Calculated properties

Formula, Space group, System, Functional, Result
Ca7MgO16, P1, (011)-oriented surface, DFT-r2SCAN, surface energy per unit area 0.77 J m⁻²
Cu5Pt2Ge, Pbam, -, DFT-r2SCAN, bulk elastic modulus 182 GPa